Calculated properties

Formula & Space group & Case & Theory & Remark & Result \\
\hline
K$_3$In$_2$Br$_5$ & I4/mmm & - & TPSS & doubtful: it includes the strain energy of another functional's geometry & energy of formation -1.4 eV/atom \\
Al2PSb & P3m1 & at 4 GPa & WC & - & calculated smallest direct gap 0.364 eV \\
CdBe$_4$S$_4$Se & I$\bar{4}$m2 & - & PBEsol & doubtful & mean electron mass 0.38 m_e \\
TiZrSnC & P$\bar{6}$m2 & - & r²SCAN & - & calculated band gap 0.0 eV \\
ordered Mg₀.₂₅Cd₀.₇₅Se₀.₂₅S₀.₂₅Te₀.₅ & Pm & - & HSE06 & - & volume 31 Å³/atom \\
FeCu4S4 & I-42m & at 1.5 GPa & HSE06 & - & calculated band gap 0.0 eV \\
SrCaPtAu & F-43m & - & PET-MAD-S 1.6 (machine-learned potential) & - & longitudinal speed of sound in a polycrystal 3.107 km/s; transverse speed of sound in a polycrystal 1.586 km/s; elastic Debye temperature 183.2 K \\
Ga8TeSe7 & P3m1 & +0.75% uniaxial strain along [11-20] & r²SCAN+D3(BJ) & - & energy relative to the unstrained cell 0.400 meV/atom; uniaxial stress, positive in tension 0.670 GPa \\
Hg$_2$Be$_3$S$_3$Te$_2$ & R3m & - & MACE-MPA-0 (machine-learned potential) & - & bulk modulus 50 GPa \\
Cs$_4$SiCN$_4$ & C2/m & - & PBEsol & doubtful & hole mass (harmonic mean over directions) 2.762 m_e \\
KLiTe & P$\bar{6}$m2 & - & PBEsol & - & elastic constant C33 30.16 GPa; elastic constant C44 8.36 GPa; Poisson's ratio (Hill average) 0.238; longitudinal speed of sound in a polycrystal 3.394 km/s; transverse speed of sound in a polycrystal 1.991 km/s; elastic Debye temperature 209.2 K \\
Ba5In & P4/mmm & - & MACE-MPA-0 (machine-learned potential) & without LO-TO splitting & top optical phonon 85 cm-1 \\
BeZnS$_2$ & P$\bar{4}$m2 & - & LC-ωPBE & - & calculated band gap 8.8 eV \\
Be$_2$Zn$_2$STe$_3$ & P$\bar{4}$m2 & - & LDA & - & hole mass (harmonic mean over directions) 0.269 m_e \\
Zn$_3$CdSb$_8$ & P1 & - & r²SCAN & - & volume 32 Å³/atom \\
BaPb$_3$O$_4$ & I4mm & under uniaxial strain of +0.75% in the [100] direction & PBEsol & - & energy relative to the unstrained cell 0.285 meV/atom; uniaxial stress, positive in tension 0.600 GPa \\